With r2SCAN, we obtain for Al₃BP₄ (#25) (remark: without LO-TO splitting) an ω_max(Γ) of 641 cm-1.
Calculations on FrCs₂I₂Br (#8) with PBEsol (remark: without LO-TO splitting) yield an ω_max(Γ) of 80 cm-1.
With optPBE-vdW, we obtain for CsCuSe (#63) (-1.2% [100] uniaxial strain) (remark: without LO-TO splitting) an ω_max(Γ) of 309 cm-1.
With PBEsol, we obtain for La₂PdCu (#123) (remark: without LO-TO splitting) an ω_max(Γ) of 112 cm-1.
With PBEsol, we obtain for CsRb₂Ir₃S₆ (#8) (+2% biaxial strain in (001), no Poisson relaxation) (remark: without LO-TO splitting) an ω_max(Γ) of 359 cm-1.
With rVV10, we obtain for SrBi₂O₄ (#12) (+1% [001] uniaxial strain) (remark: without LO-TO splitting) an ω_max(Γ) of 628 cm-1.
With HSE06, we obtain for VNi₂Si₂ (#139) (remark: without LO-TO splitting) an ω_max(Γ) of 589 cm-1.
Calculations on Mg2Zn2Se3Te (R3m) with PET-OMAD-S (machine-learned potential) (remark: without LO-TO splitting) yield an ω_max(Γ) of 303 cm-1.